Calculated properties

Cs2SnBr3I3 [R3m], biaxially strained by +1% in the (11-20) plane; r²SCAN; conduction-band effective mass: 0.33 m_e
Ti2Ni2AlSb [R3m]; LDA; conduction-band effective mass: 0.89 m_e
TaNbO5 [P21/m], +1.5% shear deformation between [001] and [010]; GGA-PBEsol; conduction-band effective mass: 0.57 m_e
MgCoO2 [Ama2]; GGA-PBE (remark: doubtful); conduction-band effective mass: 2.59 m_e